| Crystal | Functional | Zr-C distance in the transition state (breaking bond) [Å] | Magnitude of the transition state's imaginary frequency (rigid slab) [cm-1] | Net Bader charge on the adsorbate in the transition state [e] | Zero-point correction to the forward barrier [eV] |
|---|---|---|---|---|---|
| reaction Zr(MeCp)(CH3)* → Zr(CH3)* + (MeCp)* on Al-terminated D023-ZrAl3(110) | rev-vdW-DF2 | 3.15 | 62 | -0.03 | -0.14 |